Calculated properties

compound, symmetry, experimental value, method, result
GaZn2AuLa, I-4m2, -, SevenNet-l3i5 (machine-learned potential), elastic constant C44 23.65 GPa; Poisson's ratio (Hill average) 0.395; longitudinal speed of sound in a polycrystal 3.472 km/s; transverse speed of sound in a polycrystal 1.448 km/s; elastic Debye temperature 177.8 K
Ga5N2As2Sb, R3m, -, DFT (PBEsol), elastic constant C44 33.24 GPa; Poisson's ratio (Hill average) 0.334; longitudinal speed of sound in a polycrystal 4.562 km/s; transverse speed of sound in a polycrystal 2.278 km/s; elastic Debye temperature 286.0 K
HfWCu4, F-43m, -, DFT (PBEsol), elastic constant C44 64.27 GPa; largest spin moment on one atom 0.412 μB; Poisson's ratio (Hill average) 0.347; longitudinal speed of sound in a polycrystal 4.606 km/s; transverse speed of sound in a polycrystal 2.231 km/s; elastic Debye temperature 314.5 K
ordered Ca3Mg0.5Cd1.5In, I4mm, -, SevenNet-0 (machine-learned potential), elastic constant C44 14.33 GPa; Poisson's ratio (Hill average) 0.334; longitudinal speed of sound in a polycrystal 3.382 km/s; transverse speed of sound in a polycrystal 1.687 km/s; elastic Debye temperature 183.3 K
LaAg2Ca, Fm-3m, -, DFT (r2SCAN), elastic constant C44 22.71 GPa; Poisson's ratio (Hill average) 0.323; longitudinal speed of sound in a polycrystal 3.512 km/s; transverse speed of sound in a polycrystal 1.795 km/s; elastic Debye temperature 201.2 K
chalcopyrite CuGaS2, I-42d, Debye temperature = 356 K (limit T to 0 K), DFT (PBEsol), elastic constant C44 52.41 GPa; highest zone-centre vibration of the computed cell 355.2 cm⁻¹; Poisson's ratio (Hill average) 0.310; longitudinal speed of sound in a polycrystal 5.551 km/s; transverse speed of sound in a polycrystal 2.912 km/s; elastic Debye temperature 368.1 K
MgGeN2, R3m, -, AM05, elastic constant C44 47.69 GPa; Poisson's ratio (Hill average) 0.282; longitudinal speed of sound in a polycrystal 7.075 km/s; transverse speed of sound in a polycrystal 3.896 km/s; elastic Debye temperature 560.4 K
Sr2NF, R-3m, -, PET-MAD-S 1.6 (machine-learned potential), elastic constant C44 37.47 GPa; Poisson's ratio (Hill average) 0.208; longitudinal speed of sound in a polycrystal 4.981 km/s; transverse speed of sound in a polycrystal 3.023 km/s; elastic Debye temperature 372.3 K
Zr4Ru, I4/m, -, PET-MAD-S 1.6 (machine-learned potential), elastic constant C44 47.50 GPa; Poisson's ratio (Hill average) 0.331; longitudinal speed of sound in a polycrystal 4.325 km/s; transverse speed of sound in a polycrystal 2.172 km/s; elastic Debye temperature 263.2 K
La2PtZnN, P4/mmm, -, PET-OMat-S (machine-learned potential), elastic constant C44 39.60 GPa; Poisson's ratio (Hill average) 0.306; longitudinal speed of sound in a polycrystal 4.022 km/s; transverse speed of sound in a polycrystal 2.128 km/s; elastic Debye temperature 256.8 K
Ni2CuGa, P4/mmm, -, PET-OMat-S (machine-learned potential), elastic constant C44 105.2 GPa; Poisson's ratio (Hill average) 0.309; longitudinal speed of sound in a polycrystal 5.438 km/s; transverse speed of sound in a polycrystal 2.857 km/s; elastic Debye temperature 419.0 K
PtCaGeSi2, I4mm, -, PET-OMat-S (machine-learned potential), elastic constant C44 33.96 GPa; Poisson's ratio (Hill average) 0.360; longitudinal speed of sound in a polycrystal 4.499 km/s; transverse speed of sound in a polycrystal 2.105 km/s; elastic Debye temperature 265.3 K
InNi6Ta, P4/mmm, -, MACE-MPA-0 (machine-learned potential), elastic constant C44 110.5 GPa; Poisson's ratio (Hill average) 0.282; longitudinal speed of sound in a polycrystal 5.320 km/s; transverse speed of sound in a polycrystal 2.932 km/s; elastic Debye temperature 417.1 K
PbTe, P6_3/mmc, "PbTe (Fm-3m): Poisson's ratio = 0.26; PbTe (NaCl type, Fm-3m): longitudinal speed of sound = 2900 m/s, or 2.9 km/s, transverse speed of sound = 1600 m/s; PbTe (rocksalt, Fm-3m): Debye temperature = 135.2 K (overall value, powder X-ray diffraction)", DFT (PBEsol), elastic constant C44 38.49 GPa; Poisson's ratio (Hill average) 0.295; longitudinal speed of sound in a polycrystal 2.915 km/s; transverse speed of sound in a polycrystal 1.573 km/s; elastic Debye temperature 161.4 K
V2In, I4/mmm, -, PET-OMAD-S (machine-learned potential), elastic constant C44 88.08 GPa; Poisson's ratio (Hill average) 0.284; longitudinal speed of sound in a polycrystal 5.447 km/s; transverse speed of sound in a polycrystal 2.991 km/s; elastic Debye temperature 397.6 K
GaIn2AsSb2, I-4m2, -, PET-MAD-S 1.6 (machine-learned potential), elastic constant C44 33.24 GPa; Poisson's ratio (Hill average) 0.283; Vickers hardness (empirical estimate) 3.676 GPa; longitudinal speed of sound in a polycrystal 3.802 km/s; transverse speed of sound in a polycrystal 2.091 km/s; elastic Debye temperature 221.6 K